{"compound": "bond scission of adsorbed CH3O that gives CH3* and O* on ruthenium (10-11)", "method": "rev-vdW-DF2", "remark": "not checked against measurements", "surface reaction energy ΔE, each adsorbate in its own cell [eV]": -0.98}
{"compound": "bond scission of adsorbed CHC(C)O that gives CC(C)O* and H* on molybdenum (321)", "method": "r2SCAN+rVV10//rev-vdW-DF2", "remark": "not checked against measurements", "surface reaction energy ΔE, each adsorbate in its own cell [eV]": -0.07}